1. lone In adatom at a square-microfaceted A step on Zn(0001): RPBE (remark: the same calculation in r2SCAN+rVV10 missed its lab check on metal adatoms) E$_{ads}$(step foot) relative to the gas-phase atom (negative = exothermic) -1.971 eV
2. Al/Al(111), single adatom at an A-type step with alternating Al and Ta edge atoms: r²SCAN+rVV10 (remark: this method missed its lab check on metal adatoms; a lower site may have been missed; the adatom is metastable, as it's lower once it enters or rearranges the surface; the added element's arrangement is assumed) E$_{ads}$(step foot) relative to the gas-phase atom (negative = exothermic) -4.069 eV